Computed values

OH-terminated α-cristobalite SiO2(101) with 4.9 single Si-OH groups per nm², band of the Hf-O stretch of O bonded to Hf and Ti (mixed with the Hf-O stretch of OH bonded to Hf; one mode per cell) at the reacting site after the step Hf-O-H* + Ti(OMe)4 → Hf-O-Ti(OMe)3* + MeOH (earlier: HfCl4 binds at O-H and loses Cl as HCl, then H2O replaces the grafted group's Cl with OH, releasing HCl (three times)), A_cell = 1.6 nm²; PBEsol (remark: not checked against measurements; the product may have lower forms; less sure, as it couples to atoms that were held; rough, from few k-points); absolute IR intensity A per cell (E ∥ surface, both directions summed) 420 km/mol